Q: What does PBEsol give for GaIn2N3 (space group #146)?
A: The calculated electronic gap between occupied and empty levels is 0.137 eV.

Task: estimate the AM05 result for a neutral Sr-on-Cs antisite in Cs2SrMgBi2 (space group P-4m2) (24-atom cell).
Answer: calculated electronic gap between occupied and empty levels 0.000 eV

Q: What does HSE06 give for a neutral copper interstitial defect (Cu_i) in O5SbV (space group #15) (28-atom cell)?
A: The calculated electronic gap between occupied and empty levels is 0.000 eV.

Q: What does PBEsol give for substitutional bismuth on the antimony site (BiSb) (site 2 of 3) in Al4As3B2Sb3 (space group #8) (1 in 9) (remark: doubtful: it relaxed to a cell whose proportions differ from the given one's by over 8%)?
A: The calculated electronic gap between occupied and empty levels is 0.073 eV.

Q: What does HSE06 give for substitutional ruthenium on the magnesium site (RuMg) (site 1 of 2) in β-magnesium molybdate (1 in 4)?
A: The calculated electronic gap between occupied and empty levels is 2.492 eV.

Q: What does r2SCAN give for a neutral As vacancy (next to 2 Ga and 2 In) in InGa7As2Sb6 (space group P1) (32-atom cell)?
A: The calculated electronic gap between occupied and empty levels is 0.000 eV.

Task: estimate the r2SCAN+D3(BJ) result for a neutral native indium interstitial (In_i) in ordered InGaSe2.5Te0.5 (space group #1) (30-atom cell).
Answer: calculated electronic gap between occupied and empty levels 0.000 eV

Q: What does MS-B86bl give for a neutral sulfur-on-molybdenum antisite (SMo) (site 1 of 4) in ordered MoS0.25Se1.25Te0.5 (space group #1) (24-atom cell) (remark: doubtful)?
A: The calculated electronic gap between occupied and empty levels is 0.145 eV.

Q: What does rSCAN give for substitutional indium on the magnesium site (InMg) in As4Cu2Mg2Sr3 (space group #164) (12.5% In)?
A: The calculated electronic gap between occupied and empty levels is 0.000 eV.

Task: estimate the r2SCAN result for substitutional calcium on the palladium site (CaPd) in pyrite-type palladium dinitride (1 in 8).
Answer: calculated electronic gap between occupied and empty levels 0.000 eV

Q: What does mBJ give for BiCd2O6Y (space group #146)?
A: The calculated electronic gap between occupied and empty levels is 2.530 eV.

Task: estimate the r2SCAN result for substitutional zinc on the gallium site (ZnGa) (site 4 of 4) in Ga4HgSb4Se (space group #160) (1 in 16).
Answer: calculated electronic gap between occupied and empty levels 0.000 eV

Task: estimate the HISS result for a neutral magnesium-on-germanium antisite (MgGe) in Ag2GeMgTe4 (space group #121) (32-atom cell).
Answer: calculated electronic gap between occupied and empty levels 0.000 eV, total spin magnetic moment of the cell 2 Bohr magnetons and largest atomic spin magnetic moment 0.156 Bohr magnetons

Task: estimate the SCAN0 result for Nb substituting for Ge in GeCu2O4 (space group C2/c) (1 in 4).
Answer: calculated electronic gap between occupied and empty levels 0.000 eV

Q: What does PBE0-1/3 give for substitutional cesium on the francium site (CsFr) in Cl3FrTl (space group #148) (1 in 6)?
A: The calculated electronic gap between occupied and empty levels is 3.487 eV.

Q: What does HSE06 give for substitutional tin on the lead site (SnPb) in pyrite-type lead(IV) oxide (space group #205) (1 in 16)?
A: The calculated electronic gap between occupied and empty levels is 0.000 eV.

Task: estimate the HSE06 result for a neutral Ge vacancy (site 13 of 15) in Ge15Si (space group Cm) (64-atom cell).
Answer: calculated electronic gap between occupied and empty levels 0.000 eV

Task: estimate the HSE06 result for the neutral gold vacancy (VAu) (10-fold site) in Au5O2Rb7 (space group #71) (28-atom cell) (remark: doubtful: a label or description may not fit the structure that was computed).
Answer: calculated electronic gap between occupied and empty levels 0.000 eV

Task: estimate the SG4 result for Sb substituting for As (site 1 of 2) in In2PAs (space group R3) (1 in 8).
Answer: calculated electronic gap between occupied and empty levels 0.054 eV

Task: estimate the HSE06 result for substitutional bismuth on the arsenic site (BiAs) in As2Cu3O8 (space group #2) (1 in 4) (remark: not the ground state).
Answer: calculated electronic gap between occupied and empty levels 2.604 eV, total spin magnetic moment of the cell 6 Bohr magnetons and largest atomic spin magnetic moment 0.792 Bohr magnetons

Q: What does HSE12 give for substitutional scandium on the copper site (ScCu) (site 2 of 2) in Cu3Nb2O8 (space group #2) (8.33% Sc) (remark: not the ground state)?
A: The calculated electronic gap between occupied and empty levels is 2.528 eV, the total spin magnetic moment of the cell is 10 Bohr magnetons and the largest atomic spin magnetic moment is 0.796 Bohr magnetons.

Task: estimate the vdW-DF2 result for substitutional tin on the antimony site (SnSb) (site 2 of 4) in ordered In0.6Al0.4P0.2Sb0.8 (space group #160) (1 in 16) (remark: doubtful: the moment doesn't fit the electron count, so bands are partly filled on this k-mesh).
Answer: calculated electronic gap between occupied and empty levels 0.000 eV

Task: estimate the OFR2 result for AgAsBaTe3 (space group #11).
Answer: calculated electronic gap between occupied and empty levels 0.117 eV

Task: estimate the HSE06 result for substitutional selenium on the antimony site (SeSb) (site 4 of 5) in Ga6PSb5 (space group #156) (1 in 15).
Answer: calculated electronic gap between occupied and empty levels 0.000 eV